We ran PBEsol on the band of the N-C stretch of CH2 bonded to C and N (mixed with the N-C stretch of CH3 bonded to N; the higher in wavenumber of 2 such; 3 modes per cell) at the reacting site after the step N-H* + Hf(NEtMe)4 → N-Hf(NEtMe)3* + HNEtMe on β-Si3N4(0001) with 6.0 NH2 and 6.0 NH per nm² (1.5 nm² cell) (remark: the product may have lower forms) and found that its mean length of the stretching bonds is 1.449 Å.

We ran PBEsol on the band of the Si-O stretch of OH bonded to Si (mixed with the bend of OH bonded to Si; motion of the slab's own bonds; 7 modes per cell) at the reacting site before the step O-SiMe3* + BCl3 → O-BCl2* + SiMe3Cl (earlier: SiMe3(NMe2) binds at O-H and loses NMe2 as HNMe2) on α-cristobalite SiO2(101) with 4.9 single silanols per nm² (1.6 nm² cell) and found that its mean length of the stretching bonds is 1.641 Å.